Simulation summary

tetragonal Ni$_4$Pt$_5$(301) (I4/mmm, no. 139)
functional: r2SCAN
workfunction: 5.1 eV

orthorhombic Sc$_2$Pt(210) (Pnma, no. 62)
functional: r2SCAN
workfunction: 3.7 eV

hexagonal Y$_5$Ge$_3$(10-11) (P6$_3$/mcm, no. 193)
functional: r2SCAN
workfunction: 3.1 eV

orthorhombic HfMoGe(112) (Pnma, no. 62)
functional: PBEsol
workfunction: 4.3 eV

tetragonal SrCu$_6$Si$_2$(112) (P4/mmm, no. 123)
functional: r2SCAN
workfunction: 4.2 eV

tetragonal AgAu$_5$Ga(113) (P4/mmm, no. 123)
functional: r2SCAN
workfunction: 4.8 eV

hexagonal Zr$_2$V$_3$Ni(11-20) (P6$_3$/mmc, no. 194)
functional: r2SCAN
workfunction: 3.8 eV

Ca2Zn6Ge3 (P-62m), (10-10) surface
functional: r2SCAN
workfunction: 3.4 eV

triclinic Ni$_7$PtSi$_8$(20-1) (P-1, no. 2), treated as non-magnetic
functional: r2SCAN
workfunction: 5.0 eV

hexagonal Sc$_3$Mo$_2$Si$_3$(11-22) (P6$_3$/mcm, no. 193)
functional: r2SCAN
workfunction: 3.6 eV

trigonal Mn$_2$Fe$_3$Al$_4$(11-20) (P-3m1, no. 164)
functional: r2SCAN
workfunction: 4.6 eV

Ti4N5 (I4/m), (100) surface
functional: r2SCAN
workfunction: 4.3 eV